Computed values

crystal  theory  remark  result
glassy Zn₀.₆₅Ga₀.₃₅O₁.₁₇₅  r2SCAN+rVV10  a learned potential made the glass  density ρ 5.350 g/cm³; E 94.0 GPa; average cation CN 4.21; average bond length 1.944 Å; ΔEf -1.72 eV per atom
glassy As₆Se₅₈Te₃₆  r2SCAN+rVV10  a learned potential made the glass  density ρ 4.906 g/cm³; E 15.7 GPa; ⟨CN⟩ 2.16; average bond length 2.552 Å; ΔEf 0.0844 eV per atom
glassy La₀.₅Nb₀.₁₉Hf₀.₁₇Bi₀.₁₄O₁.₇₇₅  r2SCAN+rVV10  a learned potential made the glass  density ρ 6.825 g/cm³; E 84.3 GPa; average cation CN 6.37; average bond length 2.314 Å; ΔEf -3.30 eV per atom
amorphous Ge46Sb19As5Te30  r2SCAN+rVV10  a learned potential made the glass  density ρ 5.570 g/cm³; E 36.6 GPa; ⟨CN⟩ 3.23; average bond length 2.655 Å; ΔEf 0.100 eV per atom
glassy Si₀.₆₅Al₀.₁₈Ca₀.₁₇O₁.₇₄  r2SCAN+rVV10  a learned potential made the glass  density ρ 2.535 g/cm³; E 66.1 GPa; average cation CN 4.38; average bond length 1.837 Å; ΔEf -3.08 eV per atom
glassy Ta₀.₅Te₀.₅O₂.₂₅  r2SCAN+rVV10  a learned potential made the glass  density ρ 6.567 g/cm³; E 75.1 GPa; average cation CN 4.86; average bond length 1.956 Å; ΔEf -2.14 eV per atom
non-crystalline B₃₁Cu₂₉Mo₇Zr₃₃  r2SCAN meta-GGA  a learned potential made the glass  density ρ 7.030 g/cm³; ⟨CN⟩ 11.2; average bond length 2.670 Å; ΔEf -0.229 eV per atom
glassy Si₀.₆₉La₀.₂₁Al₀.₁OxNy (N/(N+O) = 0.5)  r2SCAN+rVV10  a learned potential made the glass  density ρ 3.826 g/cm³; E 135 GPa; average cation CN 4.69; average bond length 1.998 Å; ΔEf -2.20 eV per atom
glassy Si₀.₅Al₀.₃₆Ca₀.₁₄OxNy (N/(N+O) = 0.5)  r2SCAN+rVV10  a learned potential made the glass  density ρ 2.946 g/cm³; E 159 GPa; average cation CN 4.43; average bond length 1.909 Å; ΔEf -2.15 eV per atom
non-crystalline B₁₄Co₁₀Fe₇₆  r2SCAN meta-GGA  a learned potential made the glass  density ρ 7.556 g/cm³; ⟨CN⟩ 12.3; average bond length 2.494 Å; ΔEf 0.0509 eV per atom
non-crystalline Cu₇₃Y₂₇  r2SCAN meta-GGA  a learned potential made the glass  density ρ 7.031 g/cm³; ⟨CN⟩ 11.5; average bond length 2.816 Å; ΔEf -0.155 eV per atom
amorphous Ge15Sb15Se70  r2SCAN+rVV10  a learned potential made the glass  density ρ 4.548 g/cm³; E 14.2 GPa; ⟨CN⟩ 2.50; average bond length 2.474 Å; ΔEf -0.149 eV per atom
glassy La₀.₇₃Ta₀.₁₇Hf₀.₁O₁.₇₂  r2SCAN+rVV10  a learned potential made the glass  density ρ 7.017 g/cm³; E 88.9 GPa; average cation CN 6.74; average bond length 2.376 Å; ΔEf -3.65 eV per atom
amorphous Fe70Co20B10  r2SCAN meta-GGA  a learned potential made the glass  density ρ 7.738 g/cm³; ⟨CN⟩ 12.4; average bond length 2.521 Å; ΔEf 0.0529 eV per atom
glassy Sb₆Se₅₈Te₃₆  r2SCAN+rVV10  a learned potential made the glass  density ρ 5.012 g/cm³; E 15.7 GPa; ⟨CN⟩ 2.16; average bond length 2.586 Å; ΔEf 0.0695 eV per atom
glassy Hf₀.₅La₀.₅O₁.₇₅  r2SCAN+rVV10  a learned potential made the glass  density ρ 7.731 g/cm³; E 109 GPa; average cation CN 6.59; average bond length 2.308 Å; ΔEf -3.77 eV per atom